First-principles data

Within HSE06 ΔSCF on r2SCAN geometries, an In atom (with a share of the trapped electrons; neighbours O at 2.16, 2.18, 2.31 and 2.57 Å; nearest metal Zn at 2.68 Å; 2.62 Å from the defect) at an O vacancy holding one H (charge -1; as H on metal; the missing O was bonded to 2 In and 2 Zn; nearest metals Zn at 1.8 Å, Zn at 1.9 Å, In at 2.1 Å, In at 2.6 Å and Zn at 3.7 Å) in amorphous In-Ga-Zn oxide (In:Ga:Zn = 3:1:1) (remark: not checked against measurements; a learned potential made the glass; it may ionize in a larger cell; metals trap two of the electrons, and in HSE06 such forms are almost never as stable as charge +1; without the cell's charged background, about 0.2 eV higher per unit of positive charge) is found to have a core-level In 3d binding-energy shift (relative to its element's mean in the defect-free film) of -0.80 eV. Within BEEF-vdW on rev-vdW-DF2 geometries, an ordered monolayer of the thiol C7H8S (R-SH → RS* + H*, R = benzyl, H* on a surface anion) on bare wurtzite ZnO(101̄0) (2.39 × 10¹⁴ molecules/cm², 2 per cell) (remark: not checked against measurements) is found to have a reaction energy per molecule (from the uncoated surface and the gas, negative if favourable) of -2.07 eV. Within PBEsol ΔSCF on r2SCAN+rVV10 geometries, an O atom (in O3Ru; bonded to Ru, and to In of the surface) of reacted RuO4 (split into O3Ru (on In and P) and O (on In and P)) on bare (110) face of InP (at a coverage of 0.68/nm²) (remark: its lab check passed, but had no case like this; other products may be lower; less sure, as electrons probably drifted into a level that the hole pulls down) is found to have a core-level O 1s binding energy (from the vacuum level of the adsorbate-free surface, calibrated to one measured line) of 535.29 eV. Within PBE0-D3(BJ)/SMD//B3LYP-D4, the aqueous cleavage of the Si-N bond of SiF3-N(SiH3)2 (a cluster model of silicon nitride) by OH⁻ (1 further explicit water, etchant at 1 mol/L, associative path) (remark: this method missed its lab check; with so few waters the barrier may be far off; ωB97M-V's Si-N barriers are far below those from measured etch rates) is found to have a Gibbs energy barrier at 25 °C (largest rise from the reactants or any minimum reached first) of 86.2 kJ/mol and a log10 of the Eyring rate per bond in s⁻¹ (25 °C, 1 mol/L of etchant) of -2.3. An In atom (bonded to 6 O at 2.12 to 2.32 Å) in amorphous In-Zn oxide (In:Zn = 5:1) (defect-free, quenched sample 4) was studied in HSE06 on r2SCAN geometries (remark: such values missed their lab check, which had only other elements; a learned potential made the glass), where its quadrupole coupling C_Q of ¹¹⁵In equals 201 MHz. Within r2SCAN on r2SCAN+rVV10 geometries, a Ga atom (bonded to 3 Cl, and to Ru of the surface) of intact adsorbed GaCl3 on Ru(0001), with a full layer of H in fcc hollows (coverage 0.99 per nm²) is found to have a Bader charge of Ga (ground state) of 1.45 e, a Bader charge of Ga (with the core hole, counting its charge) of 1.50 e and an adsorbate's gain of Bader electrons with the core hole (which overstates the charge transfer) of 0.79. the reaction SiH2I2* → SiH2I* + I* on Si-terminated CoSi2(111) precovered with 6.3 CH2CHCH2 per nm² (1.12 nm² cell) was studied in optB88-vdW//rev-vdW-DF2 (remark: the same calculation in rev-vdW-DF2 missed its lab check on clean surfaces' barriers; the surface itself rearranges; the search may have missed a lower arrangement of the layer; a lower path may have been missed; no saddle, and the path may rise further), where its energy of the proposed path's top above the adsorbed reactant equals 2.16 eV and its energy of the proposed path's top relative to the gas-phase reactant equals 1.49 eV. the aqueous cleavage of the Si-N bond of Si(OSiH3)(NH2)2-NHSiH3 (a cluster model of silicon oxynitride) by F⁻ with NH4⁺ (3 further explicit waters, etchant at 1 mol/L, its parts already together, associative path) was studied in ωB97M-V/C-PCM//B3LYP-D4 (remark: this method missed its lab check; the change with temperature is unreliable; probably overstates the barrier, as another protonated group would leave first; ωB97M-V's Si-N barriers are far below those from measured etch rates), where its log10 of the Eyring rate per bond in s⁻¹ (80 °C, 1 mol/L of preassociated etchant) equals 3.1.